DFT results

We ran r2SCAN on HSE06 geometries on the Al-Al pair (Al(Zr)–Al(Zr)) in monoclinic ZrO₂ [P2₁/c] (charge -1, spin 1/2, about C1 symmetry, nucleus: Zr with 7 O at 2.09 to 2.25 Å, 4.0 Å from the atom with the most spin) (remark: this charge is never the stable one) and found that its e²qQ/h (⁹¹Zr) is -36.4 MHz and its net unpaired spin inside the atomic Voronoi polyhedron is 0.001 electrons.